DFT results

Li2MgGa4 (space group P63/mmc); DFT (r2SCAN); width of the hyperbolic range of photon energy 0.00 eV; chroma C* 5; lightness L* 85; redness a* -3; yellowness b* -4; least plasma energy over polarisations 3.14 eV
NaBi3 (space group Cmmm); DFT (r2SCAN); width of the hyperbolic range of photon energy 0.00 eV; chroma C* 1; lightness L* 86; redness a* 0.00; yellowness b* -1; least plasma energy over polarisations 3.27 eV